Simulation summary

formula  space group  case  method  remark  result
BaLa2O4  Fd-3m  -  r2SCAN+rVV10  -  modulus of rigidity 26 GPa; modulus of elasticity 73 GPa
(010) SrBe(AsO₄)F surface  No. 9  -  band alignment in G0W0 (on r2SCAN's bands)  a learned potential puts a cut that couldn't be used 0.27 J/m² lower  G0W0 ionization potential of the most stable surface 11.23 eV; EA (G0W0, most stable surface) 3.32 eV
(110) K₂PtAs₂ surface  No. 63  -  r2SCAN  -  IP 1.58 eV
Ca₂V₂O₇ (calcium pyrovanadate)  No. 2  (100) facet  r2SCAN  -  IP 7.08 eV
(112̄3) Y₂NiIr₃ surface  No. 166  spin polarization neglected  r2SCAN  -  surface energy 1.96 J m-2
NaSr3NbO6  R-3c  -  r2SCAN  -  modulus of rigidity 57 GPa; modulus of elasticity 144 GPa
HoGa₂ (holmium digallide)  No. 191  (112̄1) facet  r2SCAN  -  work function 4.07 eV
La₅Bi₃  No. 193  -  r2SCAN+rVV10  -  bulk modulus B0 55 GPa
Li₂CdTiO₄  No. 121  -  G0W0 with spin-orbit coupling  -  calculated electronic band gap 5.08 eV
HgSn₇(SCN)₈F₈  No. 8  -  evGW0  -  calculated electronic band gap 3.58 eV
AuSc7In8F48  R-3  -  r2SCAN  -  density 4.06 g/cc; formation energy ΔEcp relative to the most competing phases 16 meV per atom; E_coh 4.77 eV atom⁻¹
Ca₅Ni₂Sb  No. 140  H interstitial (Hᵢ)  r2SCAN  -  binding energy for single-H insertion 0.88 eV; change in cell volume induced by one extra hydrogen atom -4.6 Å3; net cell magnetic moment change ΔM for one added H atom 0.00 μB
AgGe₂As₃  No. 9  -  r2SCAN+rVV10  -  elongation of the Wulff polyhedron 1.01; Wulff shape flatness 1.154; fractional area of the dominant set of symmetry-equivalent faces on the Wulff polyhedron 30 %; average surface energy γ_avg of the Wulff particle 0.65 J m-2; E_form (5 nm NP) 0.157 eV atom⁻¹; sphericity of the equilibrium crystal shape 0.94
(101̄2) Sc₅Pt₃ surface  No. 193  -  r2SCAN  -  surface energy 1.18 J m-2
(0001) μ-Nb₆Fe₇ surface  -  -  r2SCAN  -  surface energy 2.68 J m-2
CaV3O5  Cmcm  -  a learned potential, on slabs that it relaxed and DFT didn't  -  area-weighted surface energy of the Wulff shape (MLIP-relaxed slabs, no DFT relaxation) 1.51 J m-2; relative area of the predominant {hkl} family on the equilibrium crystal shape (ECS), from MLIP-optimized slabs without DFT reoptimization 37 %; flatness of the Wulff polyhedron based on surface slabs relaxed only with a machine-learned force field 1.04; elongation of the equilibrium crystal shape from slabs relaxed with a machine-learned potential rather than DFT 1.12; sphericity Ψ of the Wulff construction from slabs optimized with a machine-learned interatomic potential and not with DFT 0.91
Ba₂Zr₆BCl₁₇  No. 87  -  r2SCAN+rVV10  -  modulus of rigidity 18 GPa; modulus of elasticity 43 GPa
Pa₁₅GeN₁₆  No. 229  -  PBEsol  -  net magnetic moment μ 0.00 Bohr magnetons per atom
Ca3NiTi8F40  P1  -  PBEsol  the magnetic order is undecided  maximum local moment m_max 1.66 μB; μ0M 0.03 T; min(E_non-FM) − EFM 0.0 meV per magnetic atom
BiAl₂Se₄  No. 126  -  the study of doping limits (r2SCAN+rVV10, against HSE06's band edges)  -  n-type Fermi-level pinning position below the conduction band edge 0.48 eV
CoScTe  F-43m  (110) surface  r2SCAN+rVV10  -  electron affinity Eea calculated with a semilocal XC functional 2.62 eV; IE (semilocal DFT) 3.67 eV
bridgmanite (MgSiO3)  Pnma  (120) surface  r2SCAN  -  surface energy 1.14 J m-2
(112) CsPb₂I₅ surface  No. 140  -  r2SCAN+rVV10  -  surface energy 0.23 J m-2
KAsO3  P-1  -  r2SCAN  -  net magnetic moment μ 0.00 Bohr magnetons per atom
CsCl-type LaAg  Pm-3m  -  r2SCAN with the RPA's correction  -  average vacancy-set energy with RPA correction 1.37 eV
CaAg2Se2  P-3m1  -  G0W0 with spin-orbit coupling  -  calculated electronic band gap 1.58 eV
Ta₂MoTc  No. 225  -  r2SCAN  -  enthalpy of formation -0.39 eV atom⁻¹
In6MoO12  R-3  (0001) surface  r2SCAN  -  surface energy 0.72 J m-2
Sc₃S₄  No. 139  -  r2SCAN+rVV10  -  elongation of the Wulff polyhedron 1.27; Wulff shape flatness 1; fractional area of the dominant set of symmetry-equivalent faces on the Wulff polyhedron 70 %; average surface energy γ_avg of the Wulff particle 0.75 J m-2; E_form (5 nm NP) -2.063 eV atom⁻¹; sphericity of the equilibrium crystal shape 0.82
Na₂AgSb  No. 63  -  HSE06  -  calculated electronic band gap 1.06 eV
rock-salt strontium telluride  No. 225  -  r2SCAN  -  enthalpy of formation -2.04 eV atom⁻¹
Rb₂SiS₃  No. 12  -  evGW0  -  calculated electronic band gap 5.42 eV